When a loss peak (mostly the Si-H stretch of SiH bonded to two Ge and Si) in the infrared difference spectrum (after less before, reacting groups only, field normal to the surface, 20 cm-1 line width) of the step H* + H* → H2(g) (at the two atoms of one dimer (Si-H and Si-H)) on otherwise clean Si0.25Ge0.75(001)-2×1 (2.5 nm² cell) is calculated with r2SCAN+rVV10 (remark: not checked against measurements; the product may have lower forms), the IR band strength lost per cell, taken as that of one line with the same peak amplitude is 27 km/mol.

When a loss peak (mostly the Ge-H stretch of GeH bonded to three Si) in the infrared difference spectrum (after less before, reacting groups only, field normal to the surface, 20 cm-1 line width) of the step O-H* + HfCl4 → O-HfCl3* + HCl on Si$_{0.5}$Ge$_{0.5}$(100) surface with OH on the dimer Si and H on the dimer Ge, in a zigzag pattern along each row (simulation cell of 1.2 nm²) is calculated with r2SCAN+rVV10 (remark: not checked against measurements; one random arrangement of the alloy; the product may have lower forms), the IR band strength lost per cell, taken as that of one line with the same peak amplitude is 33 km/mol.

We ran r2SCAN+rVV10 on a loss peak (mostly the antisymmetric deformation of CH3 bonded to Si) in the infrared difference spectrum (after less before, reacting groups only, field normal to the surface, 20 cm-1 line width) of the step O-SiMe3* + TiCl4 → O-TiCl3* + SiMe3Cl (earlier: SiMe3(NMe2) binds at O-H and loses NMe2 as HNMe2) on hydroxylated α-Al2O3(0001), with 15.3 bridging OH per nm² (1.4 nm² cell) (remark: not checked against measurements; the product may have lower forms) and found that its IR band strength lost per cell, taken as that of one line with the same peak amplitude is 9.1 km/mol.